ZnO, sodium–sulfur defect pair (Na_Zn–S_O), charge 0, spin 1/2, about C3v symmetry, nucleus: Zn with 3 O at 1.93 to 1.96 Å and 1 S at 2.28 Å, 2.28 Å from the atom with the most spin, mean of 3 alike by HSE06 (remark: this charge is never the stable one) -> eQV_zz/h (⁶⁷Zn) 20.5 MHz, EFG asymmetry parameter η 0.59, site spin magnetisation (Voronoi-cell integration) 0.009 electrons, atomic s spin population ρs (PAW sphere) -0.003 electrons, integrated p spin density inside the atomic PAW sphere -0.002 electrons, Nd↑ − Nd↓ in the atom's PAW sphere 0.011 electrons
clean hexagonal La2O3(0001), Si atom (in C3H9Si; bonded to 3 C, and to O of the surface) of reacted SiMe3Cl (split into C3H9Si (on O) and Cl (on La)), adsorption density 0.83 nm⁻² by PBEsol ΔSCF on r²SCAN+rVV10 geometries (remark: its lab check passed, but had no case like this; other products may be lower; a little less sure, as it converged slowly) -> binding energy Eb of the silicon 2p3/2 level with respect to the vacuum level of the surface without adsorbates (calibrated to one measured line) 105.42 eV
amorphous In-Ga-Zn oxide (In:Ga:Zn = 1:2:1), O atom (bonded to 2 In and 1 Ga; 2.89 Å from the defect) at interstitial H (charge -1; as a hydroxyl; nearest metals In at 2.7 Å, In at 2.9 Å, Ga at 3.1 Å, Ga at 3.2 Å and In at 3.2 Å) by r2SCAN (remark: not checked against measurements; a learned potential made the glass; metals trap two of the electrons, and in HSE06 such forms are almost never as stable as charge +1; includes a lasting rearrangement of the glass; without the cell's charged background, about 0.2 eV higher per unit of positive charge; with the core hole its sign may differ) -> O 1s binding energy shift in the initial-state approximation, relative to the O mean in the pristine film -0.32 eV, initial-state contribution to the O 1s binding energy shift, referenced to the same atom with no defect present 0.01 eV
β-Ga2O3, rhenium-for-gallium substitution, Ga sublattice position coordinated by 6 O atoms, mean separation 2.00 Å, total spin magnetization 1 μB (charge state +3), 2 μB (charge state +2) by r2SCAN (remark: the host also self-traps holes; such energies were too low in their lab check) -> vertical optical transition energy for hole ionization at q = +3 1.40 eV
SiO2 on strained Si0.5Ge0.5(001), lattice-matched in-plane to Si, Si dangling bond (backed by two Si and one Ge, a centre of the Pb family) with added Cl near the interface, 0.9 angstroms inside the Si0.5Ge0.5 from interface 1 by HSE06 (remark: one site in one model) -> net spin moment, q = 0 0.00 Bohr magnetons, shortest bond length of the Cl atom, to Si, charge state 0 2.073 Å, IAO partial charge on Cl (charge state 0) -0.27 e
reaction Ru(dmbd)(CO)3* → Ru(CO)3* + dmbd* on Al-terminated RuAl(100) precovered with 1.2 dmbd per nm², 1.61 nm² cell, dmbd: 2,3-dimethylbutadiene by harmonic transition-state theory on r²SCAN+rVV10//rev-vdW-DF2 (remark: the same calculation in rev-vdW-DF2 missed its lab check on clean surfaces' barriers; any barrier to entering the layer is left out; may be too fast, as any rise to the separated fragments isn't counted) -> log10 of the reactive uptake coefficient at 300 °C, excluding site blocking by the layer -0.3
low-cristobalite SiO2(101) (single-silanol coverage: 4.9 nm⁻²), band of the symmetric C-H stretch of CH3 bonded to Si (3 modes per cell) at the reacting site before the step O-SiMe3* + AlMe2(OiPr) → O-AlMe(OiPr)* + SiMe4 (earlier: SiMe3(NMe2) binds at O-H and loses NMe2 as HNMe2), 1.6 nm² supercell by r²SCAN+rVV10 -> mean bond distance of the stretching bonds 1.095 Å, longitudinal Cartesian force constant between the bonded atoms 30.0 eV/Å²
InP(110) (clean surface), W atom (in F5W; bonded to 5 F, and to P of the surface) of the adsorbed product of the step WF6 → WF5* + F*, adsorption density 0.68 nm⁻² by PBEsol ΔSCF on r²SCAN+rVV10 geometries (remark: its lab check passed, but had no case like this; its calibration, in a metal, may not carry over; the product may have lower forms; less sure, as electrons probably drifted into a level that the hole pulls down; less sure for a transition metal in a compound) -> binding energy Eb of the tungsten 4f7/2 level with respect to the vacuum level of the surface without adsorbates (calibrated to one measured line) 39.83 eV
P_Si + H near the SiO2/Si(001) interface, z = 7.8 Å into Si, with z = 0 at interface 1 by TASK (remark: one site in one model; the passivant doesn't stay bonded at the defect; the same calculation in HSE06 missed its lab check) -> ε(+2/0) − E_VBM, Si 0.06 eV
the gas-phase silylation Ir(hfac)(CO)2 + Si2H6 → Ir(SiH3)(CO)2 + SiH3OC(CF3)(CHC(CF3)(O)), hfac: hexafluoroacetylacetonate by r²SCAN-D4//ωB97X-D3(BJ) (remark: not checked against measurements) -> TS enthalpy at 298 K relative to separated reactants (singlet pathway, step 1 of 2) 68.9 kJ mol⁻¹
GaP, cerium-for-gallium substitution by HSE06 (remark: not checked against measurements) -> most positive stable charge state 1 e, lower limit of the stable charge states 0.00 e
wet-chemical oxidation of the Si-Ge bond in SiGe (SiH(OH)2-GeH3 cluster) by F⁻-containing aqueous H2O2, +3 explicit H2O, [preassociated etchant] = 1 M, stepwise oxidation by ωB97M-V/SMD//B3LYP-D4 (remark: this method missed its lab check; ωB97M-V's barriers for Ge and SiGe are far above those from measured etch rates) -> Gibbs free energy of activation ΔG‡ at 25 °C for the greatest climb from the reactants or any previously reached minimum 51.0 kJ mol⁻¹, base-10 logarithm of the per-bond Eyring rate in s⁻¹ at 25 °C and a pre-associated etchant concentration of 1 mol L⁻¹ 3.9
a-InGaZnO (In:Ga:Zn = 1:3:6), Ga atom (bonded to 5 O; to 4 O without the defect; 2.35 Å from the defect) at an O vacancy (charge +2; the missing O was bonded to 1 Ga and 3 Zn; nearest metals Zn at 1.7 Å, Ga at 2.3 Å, Ga at 2.6 Å, Zn at 2.8 Å and Zn at 2.8 Å) by r2SCAN (remark: not checked against measurements; a learned potential made the glass; includes a lasting rearrangement of the glass; without the cell's charged background, about 0.2 eV higher per unit of positive charge; with the core hole its sign may differ) -> Ga 1s binding energy shift in the initial-state approximation, relative to the Ga mean in the pristine film -0.11 eV, initial-state contribution to the Ga 1s binding energy shift, referenced to the same atom with no defect present -0.18 eV
Cl adsorbed on clean Rh(111), coverage 4.0 nm⁻², reaction Cl(g) → Cl(surface), surface unit cell of 0.75 nm² by rev-vdW-DF2//r²SCAN+rVV10 (remark: r2SCAN+rVV10 missed its lab check; r2SCAN+rVV10's magnetism here may be an artefact) -> average ΔE of reaction over the coverage range from zero to the present coverage -3.56 eV
monoclinic HfO2 in P21/c, C on O's site next to a vacancy of O, on the O site with 4 Hf neighbours at a mean 2.20 Å and the O site with 3 Hf neighbours at a mean 2.08 Å, net spin 0 μB at charge +2 and 1 μB at charge +1, in a metastable form at charge +2 by r2SCAN (remark: one charge is never the lowest (negative U)) -> generalized coordinate change ΔQ, charge states +2/+1 5.59 amu^½ Å, max. atomic displacement, +2/+1 0.60 Å
hydroxylated α-Al2O3(1-102), with 4.1 terminal OH and 4.1 bridging OH per nm², after adsorbing 1.6 HCl per nm², surface unit cell of 1.22 nm² by r²SCAN+rVV10 (remark: the starting surface has a lower form) -> mean net atomic charge (Bader) of added H with 1 O neighbors 0.66 e, average H–O distance for added H with 1 bonded O neighbours 1.012 Å
a-In-Ga-O (cation ratio In:Ga = 1:5), O atom (neighbours Ga at 1.82 Å (which has 4 O), Ga at 1.86 Å (4 O), In at 2.23 Å (6 O)), pristine, quenched model 3, 1 eV broadening, energies calibrated against the measured ZnO peak by r²SCAN with half a core hole (remark: such values missed their lab check; a learned potential made the glass) -> O K-edge absorption onset at a cross section of 0.25 Mb 532.75 eV, centre of gravity of the oxygen K-edge X-ray absorption spectrum over 528–548 eV 538.97 eV, 1st peak energy in O K-XANES (of 4 peaks) 534.8 eV, O K-edge absorption peak energy (2nd of 4 peaks) 537.7 eV, E_peak (O K-edge absorption, peak 3 of 4) 540.8 eV, 4th peak energy in O K-XANES (of 4 peaks) 546.1 eV
Ir in No. 225, kink in the A step (close-packed, with a square microfacet) on the (111) surface, stepped and kinked (659) surface, not reconstructed, inter-kink distance = 9.5 Å, terrace width = 8.9 Å, at the Ir site coordinated by 8 atoms within 3.25 Å by PBEsol -> displacement u⊥ from the bulk lattice site (normal to the vicinal plane, positive outwards) -0.12 Å, average change from bulk in the lengths of bonds to neighboring atoms -1.4 %, centroid of the occupied d-projected DOS with respect to EF -3.04 eV
the gas-phase oxidative addition Ir(C2H4)Cp + CH4 → IrH(C2H4)(CH3)Cp by PW6B95-D3(BJ)//ωB97X-D3(BJ) (remark: the same calculation in ωB97M-V missed its lab check on transition metals' reaction enthalpies) -> ΔH of reaction at 298 K -83.0 kJ mol⁻¹
the gas-phase dissociation SiCl3(OAc) → SiCl2(OAc) + Cl by CCSD(T)//ωB97X-D3(BJ) (remark: not checked against measurements) -> bond dissociation energy (BDE) at 0 K 4.78 eV
Si at the Rh(111)/α-quartz SiO2(0001) coincidence interface with O-terminated SiO2, A = 0.81 nm² per solute, coincidence lattice of 13:4 surface meshes, azimuthal rotation 13.9°, SiO2 strained by -1.5% and -1.5% by PBEsol (remark: not checked against measurements; an idealized interface, with no sites tried inside the SiO2; may depend strongly on the coverage) -> solute binding energy at the most stable site relative to a substitutional site in bulk Rh, negative if bound -2.79 eV
argutite (GeO2), yttrium-for-germanium substitution, spin magnetic moments of 1 and 0 μB in charge states 0 and -1, respectively by HISS (remark: such values missed their lab check) -> energy of the effective phonon mode at charge 0, 1D configuration coordinate for the 0/-1 transition 30 meV, lattice relaxation energy in charge state -1, starting from the relaxed structure of charge state 0 1.59 eV, HR factor, q = -1, starting at the q = 0 geometry 41, energy of the effective phonon mode at charge -1, 1D configuration coordinate for the 0/-1 transition 34 meV, 0 K emission peak width (FWHM) for capture of a CBM electron by the 0 charge state 0.62 eV
Ti in P63/mmc, free-standing 1.39 nm thick (0001) film, 6 atomic layers by r2SCAN (remark: this method missed its lab check on elements' work functions; magnetic here, unlike the bulk, perhaps spuriously) -> WF 4.00 eV
substitutional In on the Hf site in amorphous Hf41Si11N48, average over sites by RPBE on r²SCAN geometries (remark: not checked against measurements; a learned potential made the glass; other atoms move most in some hops; some hops end in hardly any well; some hops differ from the host atom's; sites were chosen for an easy hop of the host's atom) -> ΔEa vs Hf self-diffusion, vacancy hop (barrier difference − binding) -1.25 eV
LaCl3(10-10) facet, reaction La(NH2)* + Cl* + NH3(g) → La(NH2)2* + HCl(g) at a top La atom (originally bonded to 8 Cl), surface unit cell of 1.96 nm² by ωB97M-V//r²SCAN+rVV10 (remark: not checked against measurements) -> ligand uptake energy (negative = exothermic) 1.33 eV
AlAs (F-43m) at 6.25% S occupancy of the As site (1.4×10²¹ S atoms per cm³), periodic dopants in charge state q = 0, undoped lattice parameters from r2SCAN, w/o SOC by LAK on r²SCAN geometries (remark: not checked against measurements) -> Fermi energy measured from the bottom of the conduction band 0.439 eV
gas-phase oxidative insertion of Cu(acac) into CH3OH to give CuH(CH3O)(acac), acac: acetylacetonate by PW6B95-D3(BJ)//ωB97X-D3(BJ) (remark: the same calculation in ωB97M-V missed its lab check on activation energies; the saddle lies below the product) -> 298 K activation enthalpy for the singlet channel measured from the separated-reactant asymptote 104.9 kJ mol⁻¹
H-decorated As vacancy near the Al2O3 interface on the As-terminated GaAs(001) surface, 0.7 Å below the upper Al2O3/As-terminated GaAs(001) interface (interface 1), in the GaAs by HSE06 (remark: one site in one model; the defect moves or rebonds away from this site; includes a wider rearrangement of the stack; its depth differs with its charge; not checked against measurements) -> E_bind(H) referenced to H interstitial 7.3 Å deep in GaAs, EF at valence-band maximum of GaAs, positive for binding 1.76 eV
isolated slab with 5 metal-atom layers built from bulk P42/nmc ZrO2 in the (001) orientation, hkl relative to a 3.6 Å × 3.6 Å × 5.2 Å cell, unpassivated by r²SCAN+rVV10 (remark: not checked against measurements; it may have no barrier to the lower form; only metastable) -> surface energy σ (mean of both faces) 1.6 J m⁻², energy with respect to the bulk monoclinic (P21/c) phase 590.3 meV per cation, relative energy (vs. this slab's lowest-energy structure found) 4 meV per cation, absolute difference in E_vac between the top and bottom surfaces 0.01 eV
cleavage of the Ga–O bond by HF in water for the GaF2(H2O)-OGa(OH)2(H2O) cluster model of Ga2O3, microsolvated by 3 extra waters, 1 mol/L etchant, metal binds the entering ligand first by PBE0-D3(BJ)/SMD//B3LYP-D4 (remark: this method missed its lab check; the metal has fewer neighbors than in many solids, so may react far more easily than its film; the metal may hold too few waters; ωB97M-V's barriers on metals are below measured ones; forms with a further bridge, which can be much lower, were left out) -> Gibbs free energy of activation ΔG‡ at 25 °C for the greatest climb from the reactants or any previously reached minimum 28.4 kJ mol⁻¹, base-10 logarithm of the per-bond Eyring rate in s⁻¹ at 25 °C and an etchant concentration of 1 mol L⁻¹ 7.8
a-In-Ga-O (cation ratio In:Ga = 1:2), O vacancy holding one H (charge 0; as H on metal; the missing O was bonded to 1 In and 2 Ga; nearest metals Ga at 1.8 Å, In at 2.2 Å, Ga at 2.3 Å, Ga at 3.3 Å and Ga at 3.7 Å) by r2SCAN (remark: not checked against measurements; a learned potential made the glass; this form is never the stable one in HSE06) -> RMS field spread σB of the whole In, Ga and H EPR hyperfine pattern about its center of gravity 104.1 mT, rms EPR linewidth ΔB_rms (whole pattern, In, Ga and H hyperfine structure, top-contributing nucleus left out) 23.6 mT, PR_spin (fraction of cell, ≈180 atoms) 0.028
C in Fd-3m, As on C's site next to Mg on C's site, charge 0, spin 1/2, about C3v symmetry, nucleus: C with 4 C at 1.54 to 1.57 Å, 3.4 Å from the atom with the most spin, mean of 3 alike by DD-PBE0 on HSE06 geometries -> A_iso(¹³C) 10.3 MHz, dipolar part of the ¹³C hyperfine interaction, (A∥ − A_iso)/2 0.67 MHz, site spin magnetisation (Voronoi-cell integration) 0.006 electrons